Calculated properties

Formula, System, Theory, Remark, Surface energy [J m⁻²]
titanium nitride (001) surface, d_slab = 6.4 Å, DFT (PBEsol), doubtful: it includes the strain energy of another functional's geometry, 1.54